MnCoPtGa, film with its surfaces parallel to the (110) planes, thickness of about 8 Å, with substitution of the outermost Co by Ir; DFT-r2SCAN; density of states within about 0.2 eV of the Fermi level 0.444 states/eV per atom; spin polarisation near the Fermi level -13.80 %; largest spin moment on one atom 4.096 μB
Ca2MgO3 (space group P-3m1), substitutional arsenic on the oxygen site (next to 3 Ca and 3 Mg), 1 out of 12; DFT (LDA) (remark: doubtful: it includes the strain energy of another functional's geometry); substitution energy 8.47 eV
PdAuBi4 (010) (space group P21/c), slab thickness = 3.4 Å; DFT-r2SCAN; density of states within about 0.2 eV of the Fermi level 0.448 states/eV per atom
SrZnO2 (space group R-3m), substitutional sulfur on the oxygen site, 1 out of 14; DFT-PBEsol; substitution energy 1.99 eV
ordered Cd0.6Zn0.4Te (space group Cm); PET-MAD-S 1.6 (machine-learned potential); shear modulus (Hill average) 16.45 GPa; Young's modulus (Hill average) 43.55 GPa; highest zone-centre vibration of the computed cell 175.2 cm⁻¹; Poisson's ratio (Hill average) 0.324; longitudinal speed of sound in a polycrystal 3.335 km/s; transverse speed of sound in a polycrystal 1.702 km/s
Pd2CuAs (space group Fm-3m); DFT-r2SCAN; lattice constant a 6.126 Å
Ir3Rh3Pt (0001) (space group R-3), slab thickness = 8.8 Å; DFT-HSE06 (remark: doubtful: it includes the strain energy of another functional's geometry); surface energy 2.31 J/m2
Cs2IrF2Br4 (space group C2/m); DFT-r2SCAN; lattice constant a 12.82 Å; lattice constant b 7.463 Å; lattice constant c 7.512 Å
Ni5Co3Cu3 (space group Cm); DFT-r2SCAN; density of states within about 0.4 eV of the Fermi level 0.872 states/eV per atom; spin polarisation near the Fermi level -67.44 %; largest spin moment on one atom 2.000 μB
NaCuZrTe3 (001) (space group Pnma), slab thickness = 16.3 Å; DFT-HSE06; surface energy 0.25 J/m2
Ca2Al3 (100) (space group Fdd2), slab thickness = 7.6 Å; DFT-PBEsol; surface energy 0.90 J/m2
Al3As2Sb (space group P1), Ge substituting for Al (site 4 of 6), 1 in 12; DFT-HSE06; calculated widest gap near the Fermi level 0.482 eV; calculated gap between filled and empty levels 0.000 eV
MnGaGe (001) (space group I4/mmm), slab thickness = 17.2 Å; DFT-PBEsol; mean distance to the nearest neighbour 2.530 Å; distance between the film's outermost nuclei 15.34 Å; shortest distance between two atoms 2.478 Å
NiO (space group R-3m), substitutional manganese on the nickel site, 1 out of 14; DFT-PBEsol; substitution energy -1.42 eV
D024 TiPd3 (space group P63/mmc), Au substituting for Ti (site 2 of 2), 1 in 12; WC; density of states within about 0.4 eV of the Fermi level 0.384 states/eV per atom
HgP2 (space group Pna21), substitutional cadmium on the mercury site, 12.5% Cd doping; DFT-HSE06; calculated widest gap near the Fermi level 1.930 eV; calculated gap between filled and empty levels 1.930 eV